According to r2SCAN on HSE06 geometries, a Sr(Ga) center in beta-gallium oxide (space group C2/m, No. 12) (charge 0, spin 1/2, on the Ga site with 6 O at a mean 2.00 Å, about C1 symmetry, nucleus: Ga with 6 O at 1.93 to 2.06 Å, 4.1 Å from the atom with the most spin) (remark: a lower, rearranged state exists) has a ⁶⁹Ga quadrupole coupling constant of 17.5 MHz and a Voronoi atomic spin population ρ of 0.001 electrons.
According to PBEsol on HSE06 geometries, In(Ga)-Mn(Ga) in GaN (gallium nitride) (charge +1, spin 3/2, about C1 symmetry, nucleus: Ga with 4 N at 1.93 to 2.01 Å, 3.18 Å from the atom with the most spin) has a ⁶⁹Ga quadrupole coupling constant of 17.1 MHz and a Voronoi atomic spin population ρ of 0.008 electrons.